When the (001) face of Ti3SiN (space group Cmcm) is calculated with RPA, on RPBE's structures, the CO adsorption energy E_ads calculated within the random-phase approximation (RPA) is -1.96 eV.

We ran RPA, on RPBE's structures on the (0001) face of Rh6CaSiAs3 (space group P-6m2) (sites: 2) and found that its CO adsorption energy E_ads calculated within the random-phase approximation (RPA) is -2.03 eV.